When Ba2GeSe5 (space group P2_1/c) is calculated with r²SCAN+rVV10, the occupation n_5p per Ba atom is 6.0, the centre of gravity of the occupied Ba 5p states with respect to the top of the valence band is -12.30 eV, the occupation n_4s per Ge atom is 1.3, the centre of gravity of the occupied Ge 4s states with respect to the top of the valence band is -9.23 eV, the occupation n_4p per Ge atom is 2.3 and the occupation n_4p per Se atom is 4.8.

We ran DFT-r2SCAN on Mo2WV5 (space group Pbam) and found that its occupation n_3d per V atom is 3.9, its EF-referenced center of mass of the occupied V 3d partial DOS is -1.64 eV, its occupation n_5d per W atom is 5.1, its EF-referenced center of mass of the occupied W 5d partial DOS is -2.31 eV, its occupation n_4d per Mo atom is 5.4 and its EF-referenced center of mass of the occupied Mo 4d partial DOS is -2.27 eV.

When La2Ti2SiO9 (space group C2/m) is calculated with DFT-r2SCAN, the occupation n_5d per La atom is 1.1, the centre of gravity of the occupied La 5d states with respect to the top of the valence band is -2.29 eV, the occupation n_4f per La atom is 0.2, the centre of gravity of the occupied La 4f states with respect to the top of the valence band is -1.31 eV, the occupation n_3d per Ti atom is 1.9 and the centre of gravity of the occupied Ti 3d states with respect to the top of the valence band is -2.95 eV.

We ran DFT-r2SCAN on CoScAs2 (space group P4/nmm) and found that its occupation n_4p per As atom is 3.7 and its EF-referenced center of mass of the occupied As 4p partial DOS is -4.10 eV.

When AlRh2Y2 (space group Immm) is calculated with DFT-r2SCAN, the occupation n_4d per Y atom is 1.9, the EF-referenced center of mass of the occupied Y 4d partial DOS is -2.45 eV, the occupation n_4d per Rh atom is 8.5, the EF-referenced center of mass of the occupied Rh 4d partial DOS is -2.65 eV, the occupation n_3p per Al atom is 2.1 and the EF-referenced center of mass of the occupied Al 3p partial DOS is -3.01 eV.

We ran DFT-r2SCAN on ZnPd3Y4 (space group Pmm2) and found that its occupation n_4d per Y atom is 2.0, its EF-referenced center of mass of the occupied Y 4d partial DOS is -2.03 eV, its occupation n_4d per Pd atom is 9.3, its EF-referenced center of mass of the occupied Pd 4d partial DOS is -3.45 eV, its occupation n_3d per Zn atom is 9.9 and its EF-referenced center of mass of the occupied Zn 3d partial DOS is -7.37 eV.

When RhNi2Sc8 (space group C2/m) is calculated with DFT-r2SCAN, the occupation n_3d per Sc atom is 1.9, the EF-referenced center of mass of the occupied Sc 3d partial DOS is -1.37 eV, the occupation n_3d per Ni atom is 8.8, the EF-referenced center of mass of the occupied Ni 3d partial DOS is -2.06 eV, the occupation n_4d per Rh atom is 8.4 and the EF-referenced center of mass of the occupied Rh 4d partial DOS is -2.90 eV.

We ran DFT-r2SCAN on Zr6RuAs2 (space group P-62m) and found that its occupation n_4p per As atom is 3.8 and its EF-referenced center of mass of the occupied As 4p partial DOS is -3.83 eV.